DFT results

Crystal; System; Theory; Remark; Result
amorphous Hf2Si2O5N2; reaction Hf-N + H2O → Hf-OH + H-N of one molecule with one Hf-N bond, at one 2.01 Å bond picked for a low transition state, with the attacked Hf bonded to 3 O and 2 N, and the leaving N to 4 Hf at angles of 96°, 103° and 151° to the bond; rev-vdW-DF2 on r²SCAN+rVV10 geometries; "barely checked against measurements; a learned potential made the glass; other bonds change too; probably about 0.2 eV too low, to judge by coupled cluster on molecules; the search is unsure in glasses with a metal; the attacked bond doesn't fully break"; "ΔE‡ (relative to the separated gas molecule and glass) -0.53 eV; reaction barrier measured from the molecule's most stable state beside the bond 0.15 eV"
amorphous HfO2 surface with an OH density of 6.7 nm⁻²; "reaction O-H* + HfCp(NMe2)3 → O-Hf(C5H5)(NMe2)2* + HNMe2 (HfCp(NMe2)3 = (cyclopentadienyl)tris(dimethylamido)hafnium) at a full inhibitor layer of butyltrihydroxysilane (bound by Si(nBu)(OH)3 + OH* → SiC4H11O3* + H2O; 4.2 per nm²), less one molecule per cell,, 1.19 nm² periodic slab model"; rev-vdW-DF2//r²SCAN+rVV10; "not checked against measurements; a lower path may exist; from a constrained structure, not a true saddle; one patch of a glass that a learned potential made; the reference layer relaxed to a lower form"; "TS energy relative to separated reactants 3.87 eV; ΔE‡ (from the adsorbed state) 4.64 eV; change in transition-state energy due to the inhibitor (inhibited − uninhibited, most favorable site on each) 5.27 eV"
β-Si3N4(0001) surface terminated with 6.0 OH nm⁻² and 6.0 NH nm⁻²; "reaction N-H* + Hf(NMe2)4 → N-Hf(NMe2)3* + HNMe2 (Hf(NMe2)4 = tetrakis(dimethylamido)hafnium) at a full inhibitor layer of bis(dimethylamino)dimethylsilane (bound by SiMe2(NMe2)2 + H* → SiC4H12N* + C2H7N; 2.0 per nm²), 1.50 nm² periodic slab model"; ωB97M-V//r²SCAN+rVV10; "not checked against measurements; a surface atom is drawn up, over an unknown barrier; from a constrained structure, not a true saddle; other bonds change too; the slab has a lower form"; "TS energy relative to separated reactants 4.33 eV; ΔE‡ (from the adsorbed state) 4.97 eV; change in transition-state energy due to the inhibitor (inhibited − uninhibited, most favorable site on each) 4.73 eV"
bare W(110) surface; "reaction Mo(NtBu)2(NMe2)2 → Mo(NtBu)2(NMe2)* + NMe2* (Mo(NtBu)2(NMe2)2 = bis(tert-butylimido)bis(dimethylamido)molybdenum) at a full inhibitor layer of pyridine (bound by pyridine → C5H4N* + ½ H2; 4.7 per nm²), 1.48 nm² periodic slab model"; r²SCAN+rVV10; "not checked against measurements; a structure isn't fully relaxed; from a constrained structure, not a true saddle"; "TS energy relative to separated reactants 6.55 eV; ΔE‡ (from the adsorbed state) 7.29 eV; change in transition-state energy due to the inhibitor (inhibited − uninhibited, most favorable site on each) 11.99 eV"